We ran HSE06 hybrid DFT on Zr6C3N2 [#12] and found that its mean density of states in a window of roughly ±0.4 eV centred on EF is 0.254 states/eV per atom.

When the (10-11) Y4Pd2Ag surface [#166] (12.6 Å thick film) is calculated with HSE06 hybrid DFT, the mean density of states in a window of roughly ±0.2 eV centred on EF is 0.610 states/eV per atom.

We ran DFT (PBEsol) on neutral Ru_Cu in RuNi2Cu [#187] (simulation box of 36 atoms) and found that its mean density of states in a window of roughly ±0.4 eV centred on EF is 1.276 states/eV per atom, its spin polarisation in the vicinity of the Fermi level is -2.88 % and its maximum local spin moment is 0.511 μ_B.

We ran HISS on the (110) surface of Hf3RuPd2 [P4/mmm] (9.0 Å film) (remark: doubtful: it includes the strain energy of another functional's geometry) and found that its surface formation energy is 1.75 J/m².

When As_Se (4-fold site) in dilanthanum triselenide [#11] (sublattice concentration 1/24) is calculated with TASK, the cell spin magnetic moment is 1 μ_B and the maximum local spin moment is 0.312 μ_B.

We ran HSE06 hybrid DFT on the (010) TiAg2Cu3Al4 surface [#8] (8.3 Å thick film) and found that its WF is 4.25 eV.

We ran r²SCAN+SOC on neutral W_i in Cs2WClBr5 [#107] (36-atom simulation cell, with respect to the elemental phases) (remark: doubtful: it includes the strain energy of another functional's geometry) and found that its formation enthalpy is 2.90 eV.

We ran optB88-vdW on Mg8Pd19AuP8 [I4/mmm] and found that its mean density of states in a window of roughly ±0.4 eV centred on EF is 0.235 states/eV per atom.

When tetragonal double perovskite Cs2AgAuCl6 is calculated with HSE06 hybrid DFT, the directionally averaged hole effective mass (harmonic mean) is 0.568 mₑ.

When the (11-20) surface of In5NAs3Sb [R3m] (6.3 Å film) is calculated with r2SCAN meta-GGA, the calculated band gap is 0.70 eV.

When Ba2CN2Br2 [#12] is calculated with r2SCAN meta-GGA, the atomic volume is 26.8 Å^3/atom.

We ran r²SCAN+rVV10 on a sheet of HfZr3S8 [R-3m] (3 layers) and found that its valence band maximum below the vacuum level is 6.73 eV.